Simulation summary

bare W(110) versus amorphous Si3N4 with 4.3 NH2 and 4.3 NH per nm², initial uptake of tetrakis(tert-butoxo)hafnium after the inhibitor (dimethylamino)trimethylsilane (100 Pa; a layer with a one-molecule gap in each cell wherever it stays), precursor at 10 Pa
functional: transition-state theory on optB88-vdW//r2SCAN+rVV10 (no better than guessing on published processes)
remark: r2SCAN+rVV10 missed its lab check on sticking probabilities; first steps on ideal surfaces, not a film's selectivity; one patch of a glass that a learned potential made; the slab has a lower form; this approach missed its lab check on selectivity; uptake on W(110) is rough
log10 of the relative uptake rate on W(110) versus Si3N4 at 150 °C: 0.0
log10 of the relative uptake rate on W(110) versus Si3N4 at 250 °C: -1.1
log10 of the relative uptake rate on W(110) versus Si3N4 at 350 °C: -1.2